Simulation summary

aluminum on the indium site with added hydrogen near the interface of a-HfO₂ on a-In₃GaZn₂O₈, z = 6.9 Å into amorphous In₃GaZn₂O₈, with z = 0 at interface 1
functional: DFT (r2SCAN)
remark: one site in one model; includes a wider rearrangement of the stack; not checked against measurements
binding energy of H relative to interstitial H at 6.3 Å into the amorphous In₃GaZn₂O₈, positive for bound, EF at the a-In₃GaZn₂O₈ VBM: 0.55 eV
H binding energy relative to interstitial H 6.3 Å into a-In₃GaZn₂O₈, positive if bound, EF at midgap of a-In₃GaZn₂O₈: 0.55 eV
Eb(H) referenced to H interstitial 6.3 Å inside a-In₃GaZn₂O₈, bound > 0, EF = EC of a-In₃GaZn₂O₈: 0.55 eV